DFT results

HgAl2S4 [No. 227]
functional: r2SCAN
enthalpy of formation: -0.97 eV/atom

SrZrO3 [No. 74]
functional: r2SCAN
enthalpy of formation: -3.59 eV/atom
measured: SrZrO3 (Pnma): formation enthalpy = -1767.3 kJ/mol (298 K)

Mo3Te2Se4 [No. 187]
functional: r2SCAN+rVV10
enthalpy of formation: -0.57 eV/atom

Cu2SO4 [No. 70]
functional: r2SCAN+rVV10
enthalpy of formation: -1.00 eV/atom
measured: formation enthalpy = -1.111 eV/atom

BaZrTeO6 [No. 163]
functional: r2SCAN
enthalpy of formation: -2.53 eV/atom

hexagonal LaCl3 [No. 176]
functional: r2SCAN+rVV10
enthalpy of formation: -2.87 eV/atom
measured: formation enthalpy = -1071.1 kJ/mol (298.15 K)

Y3RuO7 [No. 38]
functional: r2SCAN
enthalpy of formation: -3.05 eV/atom

rock-salt YbSe
functional: r2SCAN+rVV10
enthalpy of formation: -2.29 eV/atom
measured: formation enthalpy = -443.9 kJ/mol (298 K, mean of second and third law, EuSe thermal functions used, Knudsen weight loss)

SmMoO4Cl [No. 12]
functional: r2SCAN
enthalpy of formation: -2.74 eV/atom

ScSb3S6 [No. 11]
functional: r2SCAN+rVV10
enthalpy of formation: -0.74 eV/atom

Na5ReO6 [C2/m]
functional: r2SCAN
enthalpy of formation: -1.91 eV/atom

Sr3WN4 [No. 31]
functional: r2SCAN
enthalpy of formation: -1.14 eV/atom

CsFeI3 [No. 15]
functional: r2SCAN+U+rVV10
enthalpy of formation: -1.00 eV/atom

InNb3(PO4)6 [No. 146]
functional: r2SCAN
enthalpy of formation: -2.55 eV/atom

La3PtGa5O14 [No. 150]
functional: r2SCAN
enthalpy of formation: -2.48 eV/atom

In2TeSe2 [No. 12]
functional: r2SCAN+rVV10
enthalpy of formation: -0.55 eV/atom

K2Mn3Cl8 [No. 12]
functional: r2SCAN+U+rVV10
enthalpy of formation: -1.83 eV/atom

Fe2P2O7 [No. 14]
functional: r2SCAN+U
enthalpy of formation: -2.23 eV/atom

CdAl4O7 [No. 15]
functional: r2SCAN
enthalpy of formation: -2.95 eV/atom

MgAu2(SO4)4 [No. 43]
functional: r2SCAN
enthalpy of formation: -1.28 eV/atom

PrCd3P3 [No. 194]
functional: r2SCAN
enthalpy of formation: -0.63 eV/atom

Fe2Si [P-3m1]
functional: r2SCAN
enthalpy of formation: -0.21 eV/atom
measured: Fe2Si (phase not stated): formation enthalpy = -77.9 kJ/mol

Li2CoCl4 [No. 10]
functional: r2SCAN+U
enthalpy of formation: -1.64 eV/atom

HfZr2C3 [No. 164]
functional: r2SCAN
enthalpy of formation: -1.03 eV/atom